{"compound": "tetragonal NaLi3Se2", "space_group": "P-4m2, no. 115", "method": "r2SCAN+U ΔSCF estimate, scaled to measurement", "estimated energy of Eu²⁺'s lowest 4f-5d absorption [eV]": 2.42}
{"compound": "orthorhombic SrBr2", "space_group": "Pbca, no. 61", "method": "r2SCAN+U ΔSCF, scaled to measurement", "estimated energy of Eu²⁺'s lowest 4f-5d absorption [eV]": 3.14}
{"compound": "demartinite (K2SiF6)", "method": "r2SCAN+U ΔSCF, scaled to measurement", "estimated energy of Eu²⁺'s lowest 4f-5d absorption [eV]": 3.87}
{"compound": "orthorhombic SrCaSiSe2S2", "space_group": "Pnma, no. 62", "method": "r2SCAN+U ΔSCF, scaled to measurement", "estimated energy of Eu²⁺'s lowest 4f-5d absorption [eV]": 2.62}
{"compound": "orthorhombic K4NaAlO4", "space_group": "I222, no. 23", "system": "site: K", "method": "r2SCAN+U ΔSCF estimate, scaled to measurement", "estimated energy of Eu²⁺'s lowest 4f-5d absorption [eV]": 1.99}
{"compound": "hexagonal Sr3PO4N", "space_group": "P6_3mc, no. 186", "method": "r2SCAN+U ΔSCF, scaled to measurement", "estimated energy of Eu²⁺'s lowest 4f-5d absorption [eV]": 2.49}
{"compound": "rhombohedral CaCN2", "space_group": "R-3m, no. 166", "method": "r2SCAN+U ΔSCF, scaled to measurement", "estimated energy of Eu²⁺'s lowest 4f-5d absorption [eV]": 2.49}
{"compound": "trigonal RbNaThF6", "space_group": "P-3, no. 147", "method": "r2SCAN+U ΔSCF, scaled to measurement", "estimated energy of Eu²⁺'s lowest 4f-5d absorption [eV]": 2.92}
{"compound": "rhombohedral K2SiH3Br", "space_group": "R3m, no. 160", "method": "r2SCAN+U ΔSCF estimate, scaled to measurement", "estimated energy of Eu²⁺'s lowest 4f-5d absorption [eV]": 2.62}
{"compound": "monoclinic KNaSiO3", "space_group": "P2_1, no. 4", "method": "r2SCAN+U ΔSCF, scaled to measurement", "estimated energy of Eu²⁺'s lowest 4f-5d absorption [eV]": 2.85}